rhombohedral GeMn2O6Ru in R3, transition: Curie
functional: r2SCAN linear response, mean field
Curie temperature TC in the mean-field approximation (linear-response method): 540 K

monoclinic Co2Ni3Se7Zn2 in C2, transition: Curie
functional: r2SCAN linear response, mean field
Curie temperature TC in the mean-field approximation (linear-response method): 420 K

Co3F8 in Cmmm, transition: Curie
functional: PBE+U linear response, mean field
Curie temperature TC in the mean-field approximation (linear-response method): 252 K

L10 NiPd in P4/mmm, transition: Curie
functional: PBE linear response, mean field
Curie temperature TC in the mean-field approximation (linear-response method): 493 K

tetragonal CrO12OsSr4Tc2 in P4/m, transition: Curie
functional: PBE linear response, mean field
Curie temperature TC in the mean-field approximation (linear-response method): 941 K

LiCoPdF6 in R3, transition: Curie
functional: r2SCAN linear response, mean field
Curie temperature TC in the mean-field approximation (linear-response method): 578 K

rhombohedral F6TcV in R-3, transition: Curie
functional: r2SCAN linear response
Curie temperature TC in the mean-field approximation (linear-response method): 439 K
Weiss temperature from linear-response exchange parameters: -422 K
magnon band width W_mag (linear-response method): 91 meV

hexagonal Co3GdNi2 in P6/mmm, transition: Curie
functional: the spins' linear response (PBE+U, then mean field)
Curie temperature TC in the mean-field approximation (linear-response method): 1237 K
Weiss temperature from linear-response exchange parameters: 23 K

orthorhombic CoFeLu in Imma, transition: Curie
functional: PBE linear response, mean field
Curie temperature TC in the mean-field approximation (linear-response method): 1253 K

Fe3Co4As in Im-3m, transition: Curie
functional: PBE linear response, mean field
Curie temperature TC in the mean-field approximation (linear-response method): 1916 K

inverse spinel NiFe2O4 in Imma, transition: Curie
functional: r2SCAN linear response, mean field
Curie temperature TC in the mean-field approximation (linear-response method): 1154 K

rhombohedral CuFe3O6 in R3, transition: Curie
functional: r2SCAN linear response
Curie temperature TC in the mean-field approximation (linear-response method): 1235 K
Weiss temperature from linear-response exchange parameters: -1014 K
magnon band width W_mag (linear-response method): 356 meV
spin stiffness D from linear-response theory: 1767 meV Å²

cubic CoO3Sr, transition: Curie
functional: PBE linear response, mean field
Curie temperature TC in the mean-field approximation (linear-response method): 1026 K